PBEsol gives MgCd2ZnS4 (P3m1) an a of 4.005 angstrom and a c lattice constant of 13.15 angstrom.
PBEsol predicts that Cd substituting for Al in LaYAl2O6 (R32) (1 in 8) has an a of 5.369 angstrom, a c lattice constant of 13.12 angstrom, an average of the 6 shortest interatomic distances from the doping site of 2.152 angstrom and a change in average atomic volume of 4.362 %.
PBE+D3 gives the (11-20) surface plane of Cd3ZnS2Se2 (R3m) (8.2 Å slab) (remark: doubtful: it includes the strain energy of another functional's geometry) a surface energy γ of 0.48 J m⁻².
PET-OMat-S (machine-learned potential) predicts that the V_{Ti}^{0} defect (next to 12 Co and 4 Ti) in Ti3NbCo8 (P-4m2) (24-atom supercell, referenced to the pure elements) has an energy of formation of 2.95 eV.
r²SCAN predicts that InGa2SbBi2 (P3m1) has an a of 4.544 angstrom and a c lattice constant of 11.12 angstrom.
EAM (force field) gives FeCo2Pd2 (C2/m) a lowest q = 0 optical phonon frequency ν_opt (minus sign if imaginary) of 103.5 cm-1.
r²SCAN gives the Si_{Sn}^{0} defect in Si2GeSn (P3m1) (36 atoms per supercell) an average outward movement of the atoms coordinating the defect site of -0.172 angstrom and a maximum atomic displacement in the host lattice of 0.177 angstrom.
HSE06@PBE gives a neutral Sn vacancy (next to 3 S and 3 Se) in a sheet of Sn3S4Se2 (27-atom cell) (remark: doubtful) an electron affinity (EA) of 4.45 eV.
PBE gives the (11-20) surface plane of Ga5P3As2 (R3m) (5.9 Å slab) a surface energy γ of 0.69 J m⁻².
PBEsol predicts that the (010) surface plane of HfZr2N3 (C2/m) (14.4 Å slab) has a ⟨d_NN⟩ of 2.203 angstrom, a z_max − z_min of the slab's atomic positions of 12.68 angstrom and a minimum interatomic distance of 2.112 angstrom.
PBEsol gives Hg5SSe4 (R3m) (remark: without LO-TO splitting) an ω_max(Γ) of 246 cm-1.
HSE06@PBE predicts that a 2D sheet of Hf3ZrSe8 (C2/m) (2-layer slab) has a theoretical band-gap energy of 1.30 eV.
PBE gives the Bi_{Zr} defect (site 1 of 2) in HfZr3N4 (Pmmm) (16.7% Bi substitution) a DOS near E_F (about ±0.4 eV) of 0.324 states/eV per atom.
r²SCAN gives the (11-20) surface of AgAuIn2O4 (P-6m2) (8.2 Å film) an electron affinity (EA) of 4.45 eV.
RPBE predicts that Zr5C2N3 (R-3m) (remark: doubtful: it includes the strain energy of another functional's geometry) has a ΔE_f of -1.32 eV per atom.
revTPSS predicts that the Si_{Ge}^{0} defect in GeSi3C3Sn (Cm) (32-atom supercell, referenced to the pure elements) (remark: doubtful: it includes the strain energy of another functional's geometry) has an energy of formation of -0.25 eV.
GFN1-xTB (tight binding) predicts that the Cu_{i}^{0} defect in silicon (I41/amd) (32-atom supercell at -0.8% (001) epitaxial strain) has a theoretical HOMO-LUMO gap of 0.000 eV.
PBE predicts that HfPbGeSiO8 (P-1) has a cell volume per atom of 11.3 Å³ per atom.
vdW-DF-C09 predicts that the (110) surface of half-Heusler ScAuSn (F-43m) (4.5 Å film) has an electron affinity (EA) of 3.59 eV.
RPBE gives Fe substituting for Mn in K6MnO4 (P63mc) (1 in 4) (remark: doubtful: the moment doesn't fit the electron count, so bands are partly filled on this k-mesh) a net μ_spin per cell of 19.11 Bohr magnetons and a maximum local spin moment of 4.151 Bohr magnetons.
r²SCAN predicts that Ba2SrTi3O9 (P-3m1) (remark: doubtful: the cell and its end members may not have kept one structure) has a BaTiO3–SrTiO3 mixing energy (Pm-3m endmembers as reference) of 4.656 meV atom⁻¹.
EAM (force field) gives CoNiCu2 (I-4m2) a G_H of 68.02 GPa, a Young's modulus (Voigt–Reuss–Hill average) of 176.6 GPa, an elastic constant C11 of 194.3 GPa, an elastic constant C12 of 119.8 GPa, an elastic constant C13 of 121.7 GPa and an elastic constant C33 of 196.2 GPa.
PBEsol predicts that the (001) surface plane of CoCu3 (C2/c) (7.0 Å slab) has a workfunction of 4.72 eV.
PBE predicts that the (0001) surface plane of alpha-quartz silica (P3121) (9.1 Å slab) has a surface energy γ of 2.18 J m⁻². In the lab, SiO2 (quartz, P3121) shows a mean surface energy of 0.78 J/m² (powder).